Crystal	Space group	Method	Result	expt.
SrCeV$_2$O$_8$	I$\bar{4}$m2	r²SCAN+U+rVV10	shear elastic modulus 37.8 GPa; E 103 GPa	-
cubic double perovskite Ba$_2$YNbO$_6$	-	r2SCAN	crystallographic density D$_x$ 6.06 g/cm³; formation energy with respect to competing phases -68 meV/atom; cohesive energy per atom 6.56 eV per atom	density 6.11 g/cm³